DFT results

Formula	Space group	System	Theory	Remark	Result
the reaction Ta(NH2)F3* → Ta(NH2)F2* + F* on N-terminated ε-TaN(10-11)	-	-	optB88-vdW//rev-vdW-DF2	this method puts whole depositions too far uphill	reaction energy for separately adsorbed reactants and products -0.51 eV
the reaction CH3CO* + O* → CH2CO* + OH* on Mo(110)	-	-	rev-vdW-DF2	not checked against measurements	reaction energy for separately adsorbed reactants and products 0.90 eV
isolated W adatom on 1 ML pseudomorphic Pt/W(110)	-	-	transition-state theory on r2SCAN+rVV10	not checked against measurements; the added element's arrangement is assumed; the prefactor is assumed, and may be tenfold off	Γ_ex per path for adatom exchange with a surface atom at 25 °C 280 s⁻¹; Γ_ex per path for adatom exchange with a surface atom at 100 °C 30000 s⁻¹; Γ_ex per path for adatom exchange with a surface atom at 250 °C 5.9e+06 s⁻¹; Γ_ex per path for adatom exchange with a surface atom at 400 °C 1.1e+08 s⁻¹
ruthenium (Ru)	P6_3/mmc, No. 194	[-12-10] step on the (10-10) surface, single-height step modelled by the stepped (40-41) surface without reconstruction, terraces 16.9 Å across ending in two closely spaced planes, edge termination most favoured by PBEsol, whose most undercoordinated atom is 8-coordinate Ru	r2SCAN+rVV10 on rescaled PBEsol geometries	this method missed its lab check; run without spin, though a magnetic state lies lower	E_step per period along the step 286 meV; formation energy per unit length of step edge 106.1 meV/Å
reaction Pt(MeCp)(CH3)* → Pt(MeCp)* + CH3* on Pt(111)	-	-	optB88-vdW//rev-vdW-DF2	this method puts whole depositions too far uphill	reaction energy for separately adsorbed reactants and products -0.15 eV
4H-silicon carbide	-	C_{Si}-H_{i} pair, k configuration on the Si sublattice, M(q = 0) = 1 μ_B, M(q = -1) = 0 μ_B	DD-r2SCAN	such values missed their lab check	PL band width W(0 K) for hole capture by the -1 state 0.36 eV
free pair of neutral helium and titanium atoms	-	lowest-energy spin-unrestricted solution found	scalar-relativistic CCSD(T)	unlike r2SCAN's	N_α − N_β at R = 0.25 Å 2; N_α − N_β at R = 0.3 Å 2; N_α − N_β at R = 0.35 Å 2; N_α − N_β at R = 1.1 Å 2; N_α − N_β at R = 1.2 Å 2; N_α − N_β at R = 1.3 Å 2
one Ga atom on free-standing monolayer 1T-PtSe2 with one Se vacancy in the upper face	-	where it lands from below	r2SCAN+rVV10	this method missed its lab check	vertical displacement from the sheet midplane, upward positive -2.87 Å
Si0.5Ge0.5(100)-(2×1) with one H per dimer atom	-	etch step (*Ge)2(*SiH)GeF + HF(g) + H2O(g) → (*Ge)2GeF2 + *SiH2 + H2O(g) (HF breaking the Ge-Si dimer bond, with H2O as the proton's relay), lateral cell area of 1.22 nm²	transition-state theory on ωB97M-V//r2SCAN+rVV10	r2SCAN+rVV10 missed its lab check on barriers; one random arrangement of the alloy	log10 k (k in s⁻¹) at 25 °C, starting from the adsorbed state -14.9; log10 k (k in s⁻¹) at 250 °C, starting from the adsorbed state -3.5; log10 k (k in s⁻¹) at 600 °C, starting from the adsorbed state 2.6
amorphous SiO2 with 4.1 OH per nm²	-	bis(2,4-dimethylpentadienyl)ruthenium adsorbed on a full inhibitor layer of bis(dimethylamino)dimethylsilane (bound by SiMe2(NMe2)2 + H* → SiC4H12N* + C2H7N; 2.1 per nm²), less one molecule per cell,, 1.45 nm² cell, gas at 10 Pa	transition-state theory on rev-vdW-DF2//r2SCAN+rVV10	not checked against measurements; one patch of a glass that a learned potential made; the reference layer relaxed to a lower form; the slab has a lower form; with estimated vibrations	log10(equilibrium coverage) of the molecularly adsorbed species at 250 °C, as a fraction of sites and with reactions neglected -9.1
amorphous mixed oxide of indium, gallium and zinc in the atomic proportions 2:1:1	-	Ga atom (bonded to 4 O; 3.88 Å from the defect) at an O vacancy (charge +2; the missing O was bonded to 2 In and 1 Ga; nearest metals In at 2.2 Å, Ga at 2.9 Å, Zn at 3.2 Å, In at 3.4 Å and Ga at 3.8 Å)	HSE06 on r2SCAN geometries	such values missed their lab check; a learned potential made the glass	C_Q(⁷¹Ga) 26.0 MHz
gallium arsenide (GaAs)	-	Na_{Ga} defect, defects of charge -2 at 1×10²⁰ cm⁻³, 300 K, single-mode relaxation time approximation, no scattering by free electrons or holes	PBEsol (partly with r2SCAN force constants) + T-matrix and Boltzmann transport	the same calculation in r2SCAN missed its lab check on dopants that give free carriers; the defect's scattering is probably a little low; rough, as an atom is too loosely held to be harmonic	cut-off frequency below which phonon modes account for 50% of the lattice heat conduction 2.0 THz; MFP at the 50% point of the phonon thermal conductivity accumulation function 74 nm
alpha-Cr2Ti	-	-	r2SCAN + Boltzmann transport with electron-phonon scattering	this method missed its lab check on Hall coefficients for a constant mean free path	ordinary R_H at 295 K (low-field limit, negative if electron-like) 1.10 ×10⁻¹⁰ m³/C; phonon-limited μ_H(295 K) 7.9 cm²/Vs
an extra Ru atom in fluorosilicate glass (SiOF) with 7% F	-	charge +1, mean over cells' lowest sites	r2SCAN	this method missed its lab check; the glass is a bond-switching model	distance from Ru to its nearest neighbor 2.32 Å
gas-phase protolysis Si(CH3)3(N(CH3)2) + N2H4 → Si(CH3)2(N(CH3)2)(NHNH2) + CH4	-	-	PBE0-D3(BJ)//ωB97X-D3(BJ)	-	enthalpy change of the reaction at 298 K -68.1 kJ/mol
gaseous ZnMe(OSiMe3)	-	name: methyl(trimethylsiloxo)zinc	r2SCAN-D4//ωB97X-D3(BJ)	not checked against measurements	vertical ionization potential 9.04 eV; AIE 8.50 eV